crystal	case	theory	remark	result
uncovered, distorted (100) face of TaN in its cubic phase	N atom (in N2; bonded to N, and to Ta of the surface) of reacted N2O (split into N2 (on Ta) and O (on Ta)), at a coverage of 0.65/nm²	RPBE ΔSCF on r2SCAN+rVV10 geometries	not checked against measurements; the thin slab distorts; the surface is metastable, as it has a lower form; the slab is probably too thin, so it may be 0.4 eV off; other products may be lower	core-level N 1s binding-energy shift (relative to N bonded to N in gaseous N2O, after adding the adsorbate-free surface's work function) -5.11 eV
perovskite SrTiO3 with 1 La for Sr and 1 N for O in 8 formula units	lowest arrangement found, stress-free, space group C2, pseudocubic axes a ≤ b ≤ c	DFT (LDA)	the same calculation in r2SCAN+rVV10 missed its lab check; functionals disagree on whether it's polar; the cell is polar, so this may be a frozen ferroelectric's response; omits the quantum motion that keeps real SrTiO3 non-polar	soft-mode frequency along a 102 cm-1; soft-mode frequency along b 102 cm-1; soft-mode frequency along c 65 cm-1; soft-mode share of the ionic permittivity along a 0.29; soft-mode share of the ionic permittivity along b 0.29; soft-mode share of the ionic permittivity along c 0.55